Simulation summary

We ran PBE+D3(BJ) on neutral H_i in trigonal ZrHfSe4 in P-3m1 (24-atom supercell) and found that its largest host-atom relaxation distance is 0.198 angstrom.
When the (001) face of α-WSi2 (t_film = 3.9 Å) is calculated with PW91, the density of electronic states g(E) within roughly 0.2 eV on either side of the Fermi level is 1.094 states/eV per atom.
When the (110) surface of tetragonal SiS2 in I-42d (8.0 Å film) is calculated with HSE06@PBE, the IP is 7.52 eV.
When the (101) face of tetragonal Co2BaAs2 in I4/mmm (t_film = 7.4 Å) is calculated with PBEsol (remark: doubtful), the density of electronic states g(E) within roughly 0.2 eV on either side of the Fermi level is 0.608 states/eV per atom.